formula & symmetry & case & theory & result & expt. \\
\hline
BaPd$_{2}$Ga (11$\bar{2}$0) surface & R$\bar{3}$m & film thickness 4.4 Å & r2SCAN meta-GGA & average nearest-neighbour interatomic distance 2.676 Å; film thickness t from the outermost nuclear positions 2.462 Å; minimum atomic pair distance r$_{min}$ 2.478 Å & - \\
ordered Ta$_{0.5}$Nb$_{0.5}$W & F$\bar{4}$3m & zirconium incorporated on the tantalum sublattice, 25% Zr doping & r2SCAN meta-GGA & unit-cell parameter a 6.469 Å; average bond length at the dopant site (8 nearest neighbors) 2.822 Å; volume change per atom 1.032 % & - \\
rock-salt SrO & Fm-3m & Pb substituting for Sr, 1 in 16 & GW (G0W0 from r2SCAN) & calculated width of the largest electronic gap close to E$_{F}$ 4.195 eV; calculated occupied-unoccupied gap 4.195 eV & undoped SrO (Fm-3m): band gap = 5.8 eV \\
MoN & P63/mmc & Ga substituting for Mo (site 1 of 2), 1 in 16 & r2SCAN meta-GGA & unit-cell parameter a 2.841 Å; lattice parameter c 11.49 Å; average bond length at the dopant site (6 nearest neighbors) 2.295 Å; volume change per atom 0.503 % & - \\